Calculated properties

## rutile titanium(IV) oxide, Ti-site Ge
DD-RSH-CAM results
nearest-neighbour Ge–O distance, charge state +2: 1.79 angstrom
Ge off-site displacement, q = +2: 0.29 angstrom
nearest-neighbour Ge–O distance, charge state +1: 1.83 angstrom
Ge off-site displacement, q = +1: 0.12 angstrom
nearest-neighbour Ge–O distance, charge state 0: 1.89 angstrom
Ge off-site displacement, q = 0: 0.00 angstrom

## aqueous conversion of [Hf(C5H7O2)(OH)(H2O)4]²⁺ (pentagonal bipyramidal, singlet, ligand bound by 2 carbonyl O) to [Hf(C5H7O2)(OH)(H2O)5]²⁺ (dodecahedral, singlet, ligand bound by 2 carbonyl O), balanced by liquid water; ligand, in any protonation state: acetylacetonate
r2SCAN-D4/SMD//B3LYP-D4 with no outer waters results
remark: not checked against measurements
ΔG° at 25 °C: 11.6 kJ mol⁻¹

## amorphous SiO2 on rutile SnO2(101), O atom (bonded to 1 Si at 1.62 Å and 2 Sn at 2.10 to 2.19 Å; at the interface) in a stack
DFT-HSE06 results
remark: one small model of the interface
IAO partial charge on O in the ground state: -0.90 e

## reaction MoCp(CO)2(NO)* → MoCp(CO)(NO)* + CO* on Mo(321)
optB88-vdW//rev-vdW-DF2 results
remark: the same calculation in rev-vdW-DF2 missed its lab check; the barrier may be too low, as DFT didn't follow the whole path; it probably has a faster way to split
energy barrier for the surface reaction from the adsorbed initial state: 0.49 eV
transition-state energy referenced to the vapor-phase reactant: -5.58 eV

## oxidative attack of H2O2 together with HCl on the Si–Si bond of the silicon model cluster Si(SiH3)F2-SiH3 in water, 3 additional explicit water molecules, 1 M preassociated etchant, stepwise oxidation
ωB97M-V/C-PCM//B3LYP-D4 results
remark: this method missed its lab check
Gibbs free energy of the reactant complex relative to the separated reactants at 25 °C: 26.2 kJ mol⁻¹
Gibbs free energy of the intermediate (adduct) relative to the separated reactants at 25 °C: 61.9 kJ mol⁻¹
G(TS2) − G(separated reactants) for Si–O bond making, Si–Si and O–O bond breaking and H transfer at 25 °C: 88.0 kJ mol⁻¹
relative Gibbs energy of the post-reaction complex (25 °C, separated reactants as zero): -543.4 kJ mol⁻¹

## amorphous HfO2 with 6.7 OH per nm², reaction OH* + toluidine → C7H8N* + H2O (toluidine = p-toluidine), 1.19 nm² cell
r2SCAN+rVV10 results
remark: this method missed its lab check on barriers; one patch of a glass that a learned potential made
E_TS − E_IS, with the adsorbed state as initial state (IS): 1.11 eV
ΔE_TS (vs. separated reactants): -0.44 eV

## tetragonal rutile tin(IV) oxide, Sn-site Nb, charge +1, atom: O with 1 Nb at 1.99 Å and 2 Sn at 2.11 to 2.12 Å, 2.0 Å from the defect
DFT-r2SCAN results
QTAIM atomic charge of O in the ground state: -1.25 e
Δq_Bader(O) relative to the pristine bulk: 0.04 e

## amorphous GaZnO_x (Ga/Zn = 1/2), O atom (bonded to 2 Ga and 1 Zn; 3.75 Å from the defect) at an O vacancy (charge 0; the missing O was bonded to 1 Ga and 2 Zn; nearest metals Ga at 1.5 Å, Zn at 1.6 Å, Zn at 2.0 Å, Ga at 3.1 Å and Zn at 3.6 Å)
HSE06 on r2SCAN geometries results
remark: such values missed their lab check; a learned potential made the glass
electric quadrupole coupling constant C_Q of the O-17 nucleus: 5.60 MHz

## CHOH(ads) on hex. MoSi2(10-11) (Si-term.)
rev-vdW-DF2 results
remark: this method missed its lab check
formation energy (gas-phase references: CH4, H2O, H2): 1.32 eV

## gas-phase reaction RhCp(C4H6) → RhCp + butadiene, C4H6: butadiene
a collision-limit estimate on PBE0-D3(BJ) results
remark: not checked against measurements
upper bound on log10(k∞/s⁻¹) at 200 °C: -15.5
upper bound on log10(k∞/s⁻¹) at 300 °C: -9.2
upper bound on log10(k∞/s⁻¹) at 400 °C: -4.9

## β-Si3N4(0001) with 6.0 × 10¹⁴ cm⁻² OH and 6.0 × 10¹⁴ cm⁻² NH, reaction O-H* + Hf(NO3)4 → O-Hf(NO3)3* + HNO3, cell footprint 1.50 nm²
HSE06-D3(BJ)//r2SCAN+rVV10 results
remark: r2SCAN+rVV10 missed its lab check on barriers; includes a surface proton's move; the slab has a lower form
E_TS − E_IS, with the adsorbed state as initial state (IS): 1.08 eV

## H interstitial in amorphous InGaZnO4 (cooling rate 3 K/ps), E_F = E_C, 31 sampled sites capable of trapping electrons
HSE06 (relaxed in HSE06) results
remark: a learned potential made the glass
percentage of sites whose stable charge state is +1: 100 %

## zero-bias junction of w-Al0.67Sc0.33N(0001) with Ti-terminated TiN(111) on both sides, 10 cation planes in the film, cation-ordered with zigzag chains of the minority species, lattice mismatch taken up by straining the rock-salt TiN, sharp-interface monodomain model
r2SCAN+rVV10 results
remark: not checked against measurements; the electrode is strained by up to 5.6%
out-of-plane zero-field polarization of the structure at the film center, relative to the layered hexagonal phase: 111.3 μC/cm²
mid-film electric displacement: 113.7 μC/cm²
strain normal to the interface at the film's mid-thickness, taking bulk with the same in-plane lattice as zero: 0.6 %

## the reaction SiCl3OC(CH3)(CHC(CH3)(O))* → SiCl2OC(CH3)(CHC(CH3)(O))* + Cl* on Si-terminated IrSi(011) (axes b < a < c)
r2SCAN+rVV10//rev-vdW-DF2 results
remark: the same calculation in rev-vdW-DF2 missed its lab check
transition-state energy referenced to the vapor-phase reactant: -1.68 eV

## CoSn-type RhPb
r2SCAN + SOC results
remark: not checked against measurements; the lattice has imaginary phonons at 295 K in one or more functionals
ballistic conductance per unit area across the (0001) plane: 0.838 ×10¹⁵ S/m²
ballistic conductance per unit area across the (10-10) plane: 0.216 ×10¹⁵ S/m²
ballistic conductance per unit area across the (11-20) plane: 0.221 ×10¹⁵ S/m²
ballistic conductance per unit area across the (10-11) plane: 0.636 ×10¹⁵ S/m²
orientation-averaged ballistic conductance per unit area: 0.474 ×10¹⁵ S/m²

## entrance-channel complex of the gas-phase Al(C2H5)3 + OH → Al(C2H4)(C2H5)2 + H2O abstraction, spin multiplicity 2
ωB97X-D3(BJ) results
entropy relative to the separated reactants at 298 K and 1 bar: -124.2 J/(mol K)
Al···O separation in the additional bonding contact between the reactants: 1.73 angstrom
Mayer bond order for the additional inter-reactant Al-O bond: 1.16
total Hirshfeld charge of the reactant 1 fragment: 0.27 e
fragment spin population of reactant 1: 0.97

## ScRu2 (P63/mmc), averaged over orientations, single crystal with fully diffuse surfaces
PBEsol + a Boltzmann size-effect model results
remark: not checked against measurements; its bulk resistivity comes from a calculation that missed its lab check
295 K resistivity of a square nanowire, 5 nm × 5 nm cross-section: 81.3 uOhm cm
295 K resistivity of a square nanowire, 10 nm × 10 nm cross-section: 69.6 uOhm cm
295 K resistivity of a square nanowire, 20 nm × 20 nm cross-section: 64.0 uOhm cm
295 K resistivity of a square nanowire, 50 nm × 50 nm cross-section: 60.8 uOhm cm

## CuAl (#12), off-center substitutional F at the Al site, Al sublattice 4i, first neighbor Cu, first-neighbor distance 2.50 Å, cell choice β = 125°
RPBE results
remark: not checked against measurements
relative formation energy of F (most stable site = 0) under extreme Cu-rich conditions, at which a native defect forms at no energy cost: 0.60 eV
relative formation energy of F (most stable site = 0) under extreme Al-rich conditions, at which a native defect forms at no energy cost: 1.39 eV
defect formation energy relative to the lowest-energy F site, with chemical potentials halfway between their extremes: 1.00 eV

## the gas-phase dissociative ionization e⁻ + BH2(CF3) → BH(CF3)⁺ + H + 2 e⁻
B2GP-PLYP-D3(BJ)//ωB97X-D3(BJ) results
remark: not checked against measurements
thermodynamic threshold (T = 0 K): 13.37 eV

## H-covered Si(001)-(2×1) with rebonded SB step edges, apart from the reacting sites, reaction Al(CH3)3(g) → Al(CH3)2* + CH3* (dissociative adsorption) at two neighbouring rebonded atoms at a step's foot (bare Si and bare Si), cell cross-section 4.73 nm² parallel to the surface
HSE06-D3(BJ)//r2SCAN+rVV10 results
remark: not checked against measurements
adsorption energy of the reactant before it reacts (negative values mean binding): -0.99 eV
energy of reaction, from isolated reactants to product: -2.95 eV

## Si0.5Ge0.5(100)-(2×1), with one H on each dimer atom, then modified (H replaced by F: 6.5 per nm²), recoil ejection of SiF3 from the surface, whole SiF3 group kicked along the outward surface normal, 1 Si–Ge bond to the surface, group's Si atom 0.98 Å below the topmost atom, 1.22 nm² cell, 0 K
PBEsol on r2SCAN geometries results
remark: not checked against measurements
energy to remove a neutral SiF3 fragment to infinity without any relaxation: 2.85 eV

## solid Ir(C6H10)(C5H5) (C6H10 has SMILES C=C(C)C(=C)C), P21/c molecular solid, 4 f.u. in each primitive cell, hypothetical packing borrowed from the analogous cobalt compound
r2SCAN+rVV10//rev-vdW-DF2 results
remark: the same calculation in rev-vdW-DF2 missed its lab check on differences between like compounds; melting and decomposition are ignored
decimal logarithm of the saturated vapour pressure in Pa at 25 °C: -0.5
decimal logarithm of the saturated vapour pressure in Pa at 75 °C: 1.8
decimal logarithm of the saturated vapour pressure in Pa at 125 °C: 3.5
sublimation point at 1 Torr: 357 K

## bare Ru(0001), (dimethylamino)dimethyl(octyl)silane adsorbed, 1.57 nm² cell
RPBE//r2SCAN+rVV10 results
remark: not checked against measurements; crowded by its periodic images
adsorption energy of the intact molecule, negative when bound: 1.35 eV

## polar o-HfO2 with 6.25% of the cations replaced by Bi and 1.56% of the O sites left vacant as compensation, cell relaxed to zero stress, single Hf30Bi2O63 SQS, lowest-energy polarization inversion path found with no imposed uniformity, 32 f.u.
r2SCAN+rVV10 results
remark: not checked against measurements
polarisation switching barrier: 50.9 meV per formula unit

## hafnium(IV) silicate (#141), O vacancy complexed with an O vacancy, charge -1, spin 1/2, about C1 symmetry, nucleus: O with 1 Si at 1.70 Å and 2 Hf at 2.09 to 2.22 Å, 4.15 Å from the atom with the most spin
r2SCAN on HSE06 geometries results
remark: this charge is never the stable one
¹⁷O quadrupole coupling constant: -2.88 MHz
atomic spin population (Voronoi partitioning): 0.013 electrons

## Al-doped anatase TiO2 with 2 Al substituting for Ti and 1 oxygen vacancy per 8 formula units, lowest-energy arrangement identified, zero stress, space group P-1
DFT-PBEsol results
remark: not checked against measurements; the anatase cell is partly reconstructed; a lower form of the anatase cell exists
lowest non-acoustic phonon frequency at the gamma point (23-atom cell, LO-TO splitting omitted): 66 cm-1
max. optical phonon freq. at Γ (23-atom cell, no NAC): 939 cm-1

## monoclinic HfO2(010) sandwiched between TiN(001) electrodes with an excess of 3.7 O atoms/nm², Hf atom (bonded to 6 O at 1.99 to 2.21 Å; bonded to the added O; 3.1 Å into the monoclinic HfO2(010) from the electrode's outer plane) at interstitial O (1.7 Å into the monoclinic HfO2(010) from the electrode's outer plane) in a stack
r2SCAN ΔSCF results
remark: atoms' shifts narrowly missed their lab check; one small model of the interface; includes a wider rearrangement of the stack; a final state screened by an electron from the metal, up to 1 eV under the poorly screened one; the shift's zero is unsure by a few tenths of an eV; the frozen core made Hf's shifts 21% too large in test molecules
ΔE_B(Hf 4f) with respect to the mean E_B 3 to 5.5 Å from the metal in monoclinic HfO2(010) without the defect: -0.32 eV

## an adlayer of NO on Ni-terminated δ-Ni2Si(100) (axes b < a < c), 1.05 nm² cell
rev-vdW-DF2 results
remark: the surface itself rearranges
work function at a coverage of 11.5 per nm²: 5.97 eV
Δq_Bader per adsorbate (mean, negative for electron gain) at 11.5 nm⁻²: -0.53 e
work function at a coverage of 13.4 per nm²: 5.62 eV
Δq_Bader per adsorbate (mean, negative for electron gain) at 13.4 nm⁻²: -0.51 e

## hcp Ru(0001) / Rh2Si-terminated MnP-type RhSi(101) junction, bottom-up, matched 12:3 in-plane cells, ≤ 2.1% lattice strain, aligned close-packed directions
DFT-r2SCAN results
remark: an idealized interface
Q_Bader/A of the lower Ru: -1.6 e/nm²
areal net Bader charge of the upper RhSi: 1.6 e/nm²

## reaction Cu(Cp)* + H* → Cu* + CpH* on Cu(111)
optB88-vdW//rev-vdW-DF2 results
remark: this method puts whole depositions too far uphill
Δ_rE for separately adsorbed species: 0.54 eV

## 0°-aligned BN bilayer undergoing interlayer slip from Ab-Bc to Ab-Ca stacking, vertical pressure P_z = 8 GPa, site labels in bottom-up order, uppercase anions
r2SCAN+rVV10 results
remark: this method missed its lab check
width of a shear domain wall in the Frenkel–Kontorova model: 3.93 nm

## initially bare Ir(111), after adsorbing 1.3 I per nm², reaction I(g) → I(surface), 0.76 nm² cell
RPBE//r2SCAN+rVV10 results
remark: r2SCAN+rVV10 missed its lab check
average reaction energy from zero to this coverage: -2.33 eV